DFT results

Au2Ga on ZnO(0001) was studied in r2SCAN with HSE06 band edges (remark: this method failed its lab check), where its barrier height Φ$_{Bn}$ equals 0.22 eV and its barrier height Φ$_{Bp}$ equals 2.28 eV.
the Pt$_2$Si(001)/Si(001) interface was studied in r²SCAN (remark: an idealized interface; this method failed its lab check), where its n-type SBH equals 0.17 eV and its Schottky barrier height for holes equals 0.61 eV.
La(0001) [P6$_3$/mmc] on top of Li$_3$N(10$\bar{1}$0) [P6/mmm] was studied in r2SCAN+rVV10 with HSE06 band edges (remark: this method failed a lab check: a barrier's change between two metals on one substrate), where its barrier height Φ$_{Bn}$ equals -0.12 eV and its barrier height Φ$_{Bp}$ equals 2.13 eV.
WP$_2$(111) [Cmc2$_1$] on top of BaMg$_2$As$_2$(0001) [P$\bar{3}$m1] was studied in r2SCAN+rVV10 with HSE06 band edges (remark: this method failed a lab check: a barrier's change between two metals on one substrate), where its barrier height Φ$_{Bn}$ equals 0.76 eV and its barrier height Φ$_{Bp}$ equals 0.82 eV.
Within r2SCAN with HSE06 band edges, a NbAl$_3$ contact on CdS(0001) (remark: this method failed its lab check) is found to have a barrier height Φ$_{Bn}$ of -0.05 eV and a barrier height Φ$_{Bp}$ of 2.21 eV.
a Na contact on AlN(000$\bar{1}$) was studied in r2SCAN with HSE06 band edges (remark: this method failed its lab check), where its barrier height Φ$_{Bn}$ equals 4.13 eV and its barrier height Φ$_{Bp}$ equals 1.47 eV.
Within r2SCAN with HSE06 band edges, MoSi2 on Si(001), with segregated Be (remark: this method failed its lab check) is found to have a barrier height Φ$_{Bn}$ of 0.62 eV and a barrier height Φ$_{Bp}$ of 0.50 eV.
Within r2SCAN with HSE06 band edges, Sr5Si3 on Si(001), with segregated B (remark: this method failed its lab check) is found to have a barrier height Φ$_{Bn}$ of 0.63 eV and a barrier height Φ$_{Bp}$ of 0.49 eV.